Computed values

formula	symmetry	case	method	remark	result	observed
HfZrCSb	P-3m1	-	hybrid DFT (HSE06)	doubtful: it includes the strain energy of another functional's geometry	energy of formation -0.90 eV/atom	-
NaH3PNO3	P63	-	GW (G0W0@PBEsol)	-	computed widest gap near the Fermi level 8.012 eV; computed gap between filled and empty levels 8.012 eV	-
thortveitite-type Sc₂Si₂O₇	-	Pd at the Sc position, substitution level 1/8	hybrid DFT (HSE06)	-	lattice constant a 6.512 Å; lattice constant b 8.492 Å; lattice constant c 4.688 Å; mean distance from the doped site to its 6 nearest neighbours 2.127 Å; change in volume per atom -0.120 %	-
MnRe₅Cd₂Ge₄ (manganese rhenium cadmium germanide)	Cmmm, orthorhombic	-	DFT (r2SCAN)	not the ground state	net moment 0.30 μB/atom	-
SrPd2Zn	C2/m	neutral Zn-on-Pd antisite, 36-atom cell	DFT (r2SCAN)	-	density of states within about 0.4 eV of the Fermi level 0.337 states/eV per atom	-
NiBi₂PtO₆ (nickel bismuth platinum oxide)	R3, rhombohedral	-	r²SCAN+rVV10	-	largest spin moment on one atom 1.637 μB	-
La-Cu-Bi compound La₅CuBi₃	P6₃/mcm, hexagonal	-	optB88-vdW	-	density of states within about 0.4 eV of the Fermi level 0.968 states/eV per atom	-
SiO₂	P1, triclinic	-	DD-RSH-CAM	-	computed widest gap near the Fermi level 11.33 eV; computed gap between filled and empty levels 11.33 eV	SiO2 (amorphous, fused silica): band gap 9.0 eV (298 K)
FeRuAg₂O₈ (iron ruthenium silver oxide)	I4̄, tetragonal	-	DFT (PBEsol)	-	computed band gap 0.00 eV	-
Ti₆In₂O (titanium indium oxide)	P3̄m1, trigonal	(101̄0) slab, film thickness 5.1 Å	DFT (r2SCAN)	-	density of states within about 0.2 eV of the Fermi level 1.436 states/eV per atom	-
La₃Pt₄Ge₄ (lanthanum platinum germanide)	Immm, orthorhombic	neutral Ge vacancy (5-fold site), 33-site supercell	hybrid DFT (HSE06)	-	density of states within about 0.4 eV of the Fermi level 0.490 states/eV per atom	-
SrSn₂Ge₂ (strontium tin germanide)	P3̄m1, trigonal	-	DFT (PBEsol)	-	lowest optical phonon at the zone centre (negative if imaginary) 72.22 cm⁻¹	-
Ca-Pd-Bi compound CaPdBi	-	thin (110)-oriented layer, ~7 Å thick, outermost Ca replaced by Sr	DFT (r2SCAN)	doubtful	density of states within about 0.2 eV of the Fermi level 0.751 states/eV per atom	-
La₄Ag₃AuSi₄ (lanthanum silver gold silicide)	Imm2, orthorhombic	-	DFT (r2SCAN)	-	density of states within about 0.4 eV of the Fermi level 0.446 states/eV per atom; shear modulus (Hill average) 45.44 GPa; Young's modulus (Hill average) 115.4 GPa; Poisson's ratio (Hill average) 0.270; longitudinal speed of sound in a polycrystal 4.547 km/s; transverse speed of sound in a polycrystal 2.553 km/s	-
In₂Ga₅Sb₇ (indium gallium antimonide)	Cm, monoclinic	-	optB86b-vdW	doubtful: it includes the strain energy of another functional's geometry	energy of formation -0.09 eV/atom	-
Co-Ni-Cu compound CoNi₄Cu₃	P3m1, trigonal	-	MACE-MPA-0 (machine-learned potential)	-	elastic constant C44 52.89 GPa; Poisson's ratio (Hill average) 0.322	-
Ti₆C₂O(001) surface	P4₂/mnm, tetragonal	film thickness 9.2 Å	DFT (r2SCAN)	-	density of states within about 0.2 eV of the Fermi level 0.784 states/eV per atom	-
Ba2Zn3In4Sn	P-4m2	neutral Zn-on-In antisite (site 2 of 3), 30-atom cell, from the pure elements	DFT (PBEsol)	-	defect formation energy 0.49 eV	-
Mg-Ni-Ag compound MgNi₄Ag₄	I4/mmm, tetragonal	-	DFT (PBEsol)	-	net moment 0.06 μB/atom	-
LaFeSn3	I4mm	(100) surface, 7.0 Å film	DFT (PBEsol)	-	mean distance to the nearest neighbour 2.674 Å; distance between the film's outermost nuclei 5.077 Å; shortest distance between two atoms 2.465 Å	-
bixbyite Gd₂O₃	-	K at the Gd position (site 1 of 2), substitution level 1/16	DFT (PBEsol)	-	lattice constant a 10.75 Å; mean distance from the doped site to its 6 nearest neighbours 2.615 Å; change in volume per atom 0.859 %	-
Sr3In2As4	C2/m	(110) surface, 12.1 Å film	hybrid DFT (HSE06)	-	mean distance to the nearest neighbour 2.753 Å; distance between the film's outermost nuclei 11.06 Å; shortest distance between two atoms 2.511 Å	-
SrAg6As2	P4/mmm	Zn substituting for Ag (site 1 of 3), 1 in 24	WC	-	density of states within about 0.4 eV of the Fermi level 0.321 states/eV per atom	-
Sr-Ca-Ag compound Sr₂CaAg₂	P4/mbm, tetragonal	neutral Ag self-interstitial, 30-atom cell, μ_i = μ_i(pure element)	BEEF-vdW	doubtful: it includes the strain energy of another functional's geometry	defect formation energy 0.39 eV	-